First-principles data

crystal; symmetry; theory; result
orthorhombic C13H14Cl2CoN2; Imm2; r²SCAN+rVV10; "rms displacement at 298 K (Cl, a) 0.155 Å; rms displacement at 298 K (Cl, b) 0.178 Å; rms displacement at 298 K (Cl, c) 0.172 Å"
trigonal BaSiTeO6; P312; r2SCAN; "rms displacement at 298 K (O, c) 0.087 Å; rms displacement at 298 K (O, perpendicular to c) 0.079 Å"
hexagonal Cu3Sn; P6_3/mmc; r2SCAN; "rms displacement at 298 K (Cu, c) 0.090 Å; rms displacement at 298 K (Cu, perpendicular to c) 0.113 Å; rms displacement at 298 K (Sn, c) 0.089 Å; rms displacement at 298 K (Sn, perpendicular to c) 0.085 Å"
orthorhombic Zr4SiN2; Cmcm; r2SCAN; "rms displacement at 298 K (N, a) 0.069 Å; rms displacement at 298 K (N, b) 0.068 Å; rms displacement at 298 K (N, c) 0.066 Å"
CaIn2TiO6; R3; r2SCAN; "rms displacement at 298 K (O, c) 0.083 Å; rms displacement at 298 K (O, perpendicular to c) 0.078 Å"
X2-erbium oxyorthosilicate; -; r2SCAN; "rms displacement at 298 K (O, a) 0.087 Å; rms displacement at 298 K (O, b) 0.087 Å; rms displacement at 298 K (O, c) 0.090 Å"
Y5Mo2O12; Pmn21; r²SCAN+U; "rms displacement at 298 K (Y, a) 0.062 Å; rms displacement at 298 K (Y, b) 0.064 Å; rms displacement at 298 K (Y, c) 0.067 Å; rms displacement at 298 K (Mo, a) 0.055 Å; rms displacement at 298 K (Mo, b) 0.058 Å; rms displacement at 298 K (Mo, c) 0.068 Å"
LaCr(PO4)2; P-3; r²SCAN+U; "rms displacement at 298 K (O, c) 0.094 Å; rms displacement at 298 K (O, perpendicular to c) 0.093 Å"
monoclinic disodium trititanate; P2_1/m; r2SCAN; "rms displacement at 298 K (O, a) 0.087 Å; rms displacement at 298 K (O, b) 0.096 Å; rms displacement at 298 K (O, c) 0.088 Å"
orthorhombic lead bromide hydroxide; Pnma; r2SCAN; "rms displacement at 298 K (Pb, a) 0.143 Å; rms displacement at 298 K (Pb, b) 0.131 Å; rms displacement at 298 K (Pb, c) 0.162 Å; rms displacement at 298 K (O, a) 0.129 Å; rms displacement at 298 K (O, b) 0.132 Å; rms displacement at 298 K (O, c) 0.138 Å"
orthorhombic TaMn2B4; Immm; r2SCAN; "rms displacement at 298 K (B, a) 0.056 Å; rms displacement at 298 K (B, b) 0.062 Å; rms displacement at 298 K (B, c) 0.059 Å"
orthorhombic CaCrB3O7; Cmme; r²SCAN+U; "rms displacement at 298 K (B, a) 0.063 Å; rms displacement at 298 K (B, b) 0.057 Å; rms displacement at 298 K (B, c) 0.057 Å; rms displacement at 298 K (O, a) 0.071 Å; rms displacement at 298 K (O, b) 0.060 Å; rms displacement at 298 K (O, c) 0.058 Å"